r²SCAN predicts that an ordered Si₀.₅Ge₀.₅(1 0 0) slab in Ama2 (H-passivated thin film, t = 5.9 Å) has a distance between the slab's top and bottom atomic planes, not counting H of 3.955 angstrom and a minimum interatomic distance excluding H atoms of 2.346 angstrom.
GGA-PBEsol gives a Si(1 1 1) slab (H-passivated thin film, t = 12.5 Å) a distance between the slab's top and bottom atomic planes, not counting H of 10.15 angstrom and a minimum interatomic distance excluding H atoms of 2.348 angstrom.
GGA-PBE gives the (110) surface of diamond-cubic Ge in Fd-3m (14.3 Å film, hydrogen-capped) a distance between the slab's top and bottom atomic planes, not counting H of 12.12 angstrom and a minimum interatomic distance excluding H atoms of 2.470 angstrom.
GGA-PBEsol gives an ordered Sn₀.₂₅Si₀.₂₅Ge₀.₅(112̄0) slab in R3m (H-passivated thin film, t = 8.2 Å) a distance between the slab's top and bottom atomic planes, not counting H of 6.413 angstrom and a minimum interatomic distance excluding H atoms of 2.397 angstrom.
GGA-PBEsol gives an ordered Sn₀.₂₅Si₀.₇₅(112̄0) slab in P3m1 (H-passivated thin film, t = 4.0 Å) a distance between the slab's top and bottom atomic planes, not counting H of 2.127 angstrom and a minimum interatomic distance excluding H atoms of 2.342 angstrom.
GGA-PBE predicts that a GeSi₂(1 0 0) slab in I4̄m2 (H-passivated thin film, t = 7.9 Å) has a distance between the slab's top and bottom atomic planes, not counting H of 5.869 angstrom and a minimum interatomic distance excluding H atoms of 2.361 angstrom.
GGA-PBEsol predicts that an α-Sn(1 1 1) slab in Fd3̄m (H-passivated thin film, t = 11.3 Å) has a distance between the slab's top and bottom atomic planes, not counting H of 8.357 angstrom and a minimum interatomic distance excluding H atoms of 2.814 angstrom.
GGA-PBEsol predicts that the (0001) surface of lonsdaleite (C) (H-passivated thin film, t = 10.4 Å) has a distance between the slab's top and bottom atomic planes, not counting H of 8.806 angstrom and a minimum interatomic distance excluding H atoms of 1.525 angstrom.
GGA-PBE gives an ordered Ge₀.₄Si₀.₆(1 0 0) slab in C2/m (H-passivated thin film, t = 5.7 Å) a distance between the slab's top and bottom atomic planes, not counting H of 4.556 angstrom and a minimum interatomic distance excluding H atoms of 2.354 angstrom.
GGA-PBEsol predicts that an ordered Ge₀.₂₅Si₀.₇₅(112̄0) slab in P3m1 (H-passivated thin film, t = 5.8 Å) has a distance between the slab's top and bottom atomic planes, not counting H of 3.882 angstrom and a minimum interatomic distance excluding H atoms of 2.345 angstrom.
GGA-PBEsol gives a Ge₃Si₂Sn(0 1 0) slab in Cm (H-passivated thin film, t = 8.1 Å) a distance between the slab's top and bottom atomic planes, not counting H of 6.258 angstrom and a minimum interatomic distance excluding H atoms of 2.341 angstrom.
r²SCAN predicts that a 4H-CSi(101̄0) slab (H-passivated thin film, t = 8.0 Å) has a distance between the slab's top and bottom atomic planes, not counting H of 7.074 angstrom and a minimum interatomic distance excluding H atoms of 1.871 angstrom.
GGA-PBE predicts that an ordered Sn₀.₅Ge₀.₅(0001) slab in R3̄m (H-passivated thin film, t = 14.4 Å) has a distance between the slab's top and bottom atomic planes, not counting H of 11.35 angstrom and a minimum interatomic distance excluding H atoms of 2.486 angstrom.
r²SCAN predicts that a Si₅Sn(112̄0) slab in P3m1 (H-passivated thin film, t = 4.0 Å) has a distance between the slab's top and bottom atomic planes, not counting H of 2.171 angstrom and a minimum interatomic distance excluding H atoms of 2.338 angstrom.
r²SCAN gives the (110) surface of zinc-blende SnC in F-43m (5.4 Å film, hydrogen-capped) a distance between the slab's top and bottom atomic planes, not counting H of 3.554 angstrom and a minimum interatomic distance excluding H atoms of 2.164 angstrom.
GGA-PBEsol gives the (11-20) surface of Si2GeSn in P3m1 (6.1 Å film, hydrogen-capped) a distance between the slab's top and bottom atomic planes, not counting H of 4.205 angstrom and a minimum interatomic distance excluding H atoms of 2.357 angstrom.
GGA-PBE gives an ordered Si₀.₂₅Ge₀.₇₅(112̄0) slab in R3m (H-passivated thin film, t = 4.0 Å) a distance between the slab's top and bottom atomic planes, not counting H of 1.977 angstrom and a minimum interatomic distance excluding H atoms of 2.404 angstrom.
GGA-PBE gives a Si₂Sn(112̄0) slab in P3̄m1 (H-passivated thin film, t = 6.2 Å) a distance between the slab's top and bottom atomic planes, not counting H of 4.287 angstrom and a minimum interatomic distance excluding H atoms of 2.358 angstrom.
GGA-PBE predicts that an ordered Sn₀.₂₅Ge₀.₇₅(112̄0) slab in R3m (H-passivated thin film, t = 6.4 Å) has a distance between the slab's top and bottom atomic planes, not counting H of 4.319 angstrom and a minimum interatomic distance excluding H atoms of 2.476 angstrom.
r²SCAN gives an ordered Si₀.₅Sn₀.₅(0001) slab in P6̄m2 (H-passivated thin film, t = 20.9 Å) a distance between the slab's top and bottom atomic planes, not counting H of 18.08 angstrom and a minimum interatomic distance excluding H atoms of 2.368 angstrom.